Calculated properties

With r²SCAN, we obtain for the (11-20) surface of NiGaGe (R-3m) (no spin) an E_vac − EF of 4.72 eV.